First-principles data

| compound | symmetry | system | theory | remark | result |
|---|---|---|---|---|---|
| Y4Rh2Co2BC | I4/mmm | [001] axis strained uniaxially by -1.5% | SevenNet-l3i5 (machine-learned potential) | - | energy relative to the unstrained cell 4.461 meV/atom; uniaxial stress, positive in tension -5.281 GPa |
| HfTi3Se8 | C2/m | biaxially strained by +0.75% in the (001) plane | PET-MAD-S 1.6 (machine-learned potential) | - | energy relative to the unstrained cell 0.619 meV/atom; mean in-plane stress, positive in tension 0.548 GPa |
| stannite copper zinc germanium selenide | I-42m | [110] axis strained uniaxially by +1% | GAM | - | energy relative to the unstrained cell 0.410 meV/atom; uniaxial stress, positive in tension 0.635 GPa |
| Ba2RuFeO6 | Fm-3m | +1.5% uniaxial strain along [111] | PET-OMat-S (machine-learned potential) | - | energy relative to the unstrained cell 2.151 meV/atom; uniaxial stress, positive in tension 3.399 GPa |
| Ag7Zn3 | C2/m | -1% biaxial strain in the (001) plane | PET-OMAD-S (machine-learned potential) | - | energy relative to the unstrained cell 1.036 meV/atom; mean in-plane stress, positive in tension -0.965 GPa |
| hafnium oxide | P4_2/nmc | [001]–[110] shear strain: +3% | r²SCAN | - | energy relative to the unstrained cell 0.668 meV/atom; shear stress 0.654 GPa |
| ScNi5 | P6/mmm | [1-100]–[11-20] shear strain: +4.5% | CHGNet 0.3.0 (machine-learned potential) | - | energy relative to the unstrained cell 3.752 meV/atom; shear stress 2.198 GPa |
| ReSTe | F-43m | biaxially strained by +3% in the (111) plane | PET-OMat-S (machine-learned potential) | - | energy relative to the unstrained cell 18.07 meV/atom; mean in-plane stress, positive in tension 4.237 GPa |
| BaSrCo4P8 | P4/mmm | biaxially strained by +2% in the (001) plane | PBEsol | doubtful | energy relative to the unstrained cell 8.634 meV/atom |
| Al6N2P3As | P3m1 | +2% biaxial strain in the (0001) plane, other dimensions held | PBEsol | - | energy relative to the unstrained cell 8.902 meV/atom; mean in-plane stress, positive in tension 4.100 GPa |
| Fe3CoMn2 | C2/m | -0.8% biaxial strain in the (001) plane | MEAM (force field) | - | energy relative to the unstrained cell 0.914 meV/atom; mean in-plane stress, positive in tension -1.565 GPa |
| Ti2SnPtS8 | P3m1 | -2.4% biaxial strain in the (0001) plane, other dimensions held | rev-vdW-DF2 | - | energy relative to the unstrained cell 13.98 meV/atom; mean in-plane stress, positive in tension -4.789 GPa |
| YbPt5 | Cm | biaxially strained by +1% in the (001) plane | SevenNet-l3i5 (machine-learned potential) | - | energy relative to the unstrained cell 2.354 meV/atom; mean in-plane stress, positive in tension 2.144 GPa |
| TiPdGe | Pnma | [001] axis strained uniaxially by -0.5% | MACE-MPA-0 (machine-learned potential) | - | energy relative to the unstrained cell 0.221 meV/atom; uniaxial stress, positive in tension -0.901 GPa |
| CdHg3S4 | R3m | [11-20] axis strained uniaxially by +2.4% | Stillinger-Weber (force field) | - | energy relative to the unstrained cell 3.392 meV/atom; uniaxial stress, positive in tension 1.798 GPa |
| KGdTe2 | R-3m | [1-100] axis strained uniaxially by +0.5% | SevenNet-0 (machine-learned potential) | - | energy relative to the unstrained cell 0.087 meV/atom; uniaxial stress, positive in tension 0.154 GPa |
| MgHgGe2P4 | I-4 | [001] axis strained uniaxially by +2.4% | SevenNet-0+D3(BJ) (machine-learned potential) | - | energy relative to the unstrained cell 1.252 meV/atom; uniaxial stress, positive in tension 0.781 GPa |
| C6H16Al2Cl4N2 | P-1 | [010] axis strained uniaxially by -0.5% | rVV10 | - | energy relative to the unstrained cell 0.055 meV/atom; uniaxial stress, positive in tension -0.090 GPa |
| PbCd3S4 | Pm | +1.5% biaxial strain in the (001) plane | PET-OMat-S+D3(BJ) (machine-learned potential) | - | energy relative to the unstrained cell 2.229 meV/atom; mean in-plane stress, positive in tension 0.945 GPa |
| Pb7SSe4Te2 | R-3m | under uniaxial strain of +1.6% in the [11-20] direction, other dimensions fixed | r²SCAN | - | energy relative to the unstrained cell 1.953 meV/atom; uniaxial stress, positive in tension 1.305 GPa |
| CdBiAsO5 | P-1 | +3% biaxial strain in the (001) plane | MACE-MPA-0 (machine-learned potential) | - | energy relative to the unstrained cell 7.229 meV/atom; mean in-plane stress, positive in tension 2.350 GPa |
| GaInAl2N4 | C2/m | [001] axis strained uniaxially by +1.5% | r²SCAN | - | energy relative to the unstrained cell 2.066 meV/atom; uniaxial stress, positive in tension 4.473 GPa |
| Au2InBi | P4/mmm | under uniaxial strain of -2.25% in the [100] direction, other dimensions fixed | PET-MAD-S 1.6 (machine-learned potential) | - | energy relative to the unstrained cell 3.754 meV/atom; uniaxial stress, positive in tension -2.151 GPa |
| Cu2GeSe3 | Cc | +1.2% shear strain between [100] and [010] | vdW-DF2 | - | energy relative to the unstrained cell 0.262 meV/atom; shear stress 0.281 GPa |